{"compound": "VRuNiAu", "space_group": "Pmmm", "method": "r2SCAN", "remark": "doubtful", "cell volume per atom [A^3/atom]": 13.6}
{"compound": "TiNbWAl", "space_group": "P4mm", "method": "PET-MAD-S 1.6 (machine-learned potential)", "C44 [GPa]": 73.49, "ν (Hill average)": 0.308, "longitudinal wave speed cL in a polycrystal [km/s]": 5.138, "aggregate shear-wave velocity VS [km/s]": 2.707, "Debye temperature from elastic constants [K]": 354.3}
{"compound": "AlGa3CO4", "space_group": "Cc", "method": "r2SCAN+D4", "remark": "doubtful: it includes the strain energy of another functional's geometry", "formation enthalpy [eV atom⁻¹]": -1.79}
{"compound": "Cs5F4Cl", "space_group": "C2/m", "system": "+1.12% shear strain between [100] and [010]", "method": "HISS+SOC", "calculated lowest direct band-gap energy E_dir [eV]": 7.186}
{"compound": "potassium lutetium tantalum oxide K3LuTa2O8", "space_group": "P-3m1", "method": "r2SCAN", "lowest q = 0 optical phonon frequency ν_opt (minus sign if imaginary) [cm-1]": -27.55, "direction-averaged optical dielectric constant": 3.015, "isotropically averaged refractive index n(λ → ∞)": 1.736, "birefringence (ne − no)": 0.034}
{"compound": "intermetallic BaCa4Cd", "space_group": "P4/mmm", "system": "+3% biaxial strain in the (001) plane", "method": "r2SCAN", "lattice strain Δd/d0 of the (001) planes [%]": -3.579}
{"compound": "strontium molybdenum fluoride SrMoF6", "space_group": "I4/m", "system": "+2% uniaxial strain along [110], other dimensions held", "method": "MACE-MPA-0 (machine-learned potential)", "remark": "without LO-TO splitting", "top zone-centre optical mode [cm-1]": 577}
{"compound": "copper chromium sulfide Cu2CrS4", "space_group": "P-42m", "method": "r2SCAN", "remark": "doubtful", "directional harmonic mean hole mass ⟨1/mh*⟩⁻¹ [mₑ]": 0.772}
{"compound": "LaCsSe2O8", "space_group": "P-3m1", "method": "BEEF-vdW", "lowest q = 0 optical phonon frequency ν_opt (minus sign if imaginary) [cm-1]": -56.09}
{"compound": "Pd6FeCoAg4", "space_group": "I4/mmm", "method": "r2SCAN", "remark": "not the ground state", "DOS near EF (about ±0.4 eV) [states/eV per atom]": 0.489, "spin polarization P close to the Fermi level [%]": -38.70, "maximum zone-centre phonon frequency ω_max of the modelled cell [cm-1]": 243.1, "largest on-site spin moment [Bohr magnetons]": 3.483, "mixing enthalpy with respect to P4/mmm Pd3FeAg2 and P4/mmm Pd3CoAg2 [meV/atom]": -12.14}
{"compound": "Ag2MgSiS4", "space_group": "P-42m", "method": "PET-OMAD-S (machine-learned potential)", "C44 [GPa]": 25.86, "ν (Hill average)": 0.362, "longitudinal wave speed cL in a polycrystal [km/s]": 4.806, "aggregate shear-wave velocity VS [km/s]": 2.232, "Debye temperature from elastic constants [K]": 270.8}
{"compound": "intermetallic AlAu3", "space_group": "Pm-3m", "method": "PET-OMat-S (machine-learned potential)", "lowest q = 0 optical phonon frequency ν_opt (minus sign if imaginary) [cm-1]": 23.72}
{"compound": "scandium barium tin oxide Sc2BaSnO6", "space_group": "R3", "system": "on the lattice of Sc2PbSnO6", "method": "HSE06+BSE", "n_BSE(589 nm)": 2.129}
{"compound": "intermetallic TaTi2W3", "space_group": "P4/mmm", "method": "HSE06", "cell volume per atom [A^3/atom]": 16.2}
{"compound": "Mn4Pr2Si3Ge", "space_group": "Amm2", "method": "MS1", "remark": "doubtful: it includes the strain energy of another functional's geometry", "formation enthalpy [eV atom⁻¹]": -0.52}
{"compound": "SnNbS2Se2", "space_group": "P-3m1", "method": "r2SCAN+D3(BJ)", "cell volume per atom [A^3/atom]": 22.4}
{"compound": "intermetallic V5Mo", "space_group": "P-3m1", "system": "+1.2% biaxial strain in the (0001) plane", "method": "HSE06", "remark": "doubtful", "ΔE vs. the undeformed cell [meV/atom]": 2.866}
{"compound": "Sn3Ge3Se2Te4", "space_group": "Cm", "system": "at 6 GPa", "method": "rVV10", "remark": "without LO-TO splitting", "top zone-centre optical mode [cm-1]": 171}
{"compound": "AlCdAsO", "space_group": "Pca2_1", "method": "PBEsol0", "cell volume per atom [A^3/atom]": 18.3}
{"compound": "indium aluminum arsenide InAl5As6", "space_group": "R3", "method": "PBEsol", "calculated electronic band gap [eV]": 1.44}
{"compound": "magnesium cadmium oxide Mg2CdO3", "space_group": "I4/mmm", "method": "PBEsol", "remark": "doubtful", "κL,c(300 K) [W m⁻¹ K⁻¹]": 3.589}
{"compound": "intermetallic TaW5", "space_group": "P-3m1", "method": "EAM (force field)", "cell volume per atom [A^3/atom]": 16.1}
{"compound": "potassium cadmium phosphide K4CdP2", "space_group": "R-3m", "method": "PBEsol", "Debye temperature from elastic constants [K]": 200.6}
{"compound": "ScRh2Pt", "space_group": "P4/mmm", "method": "LDA", "formation enthalpy [eV atom⁻¹]": -0.79}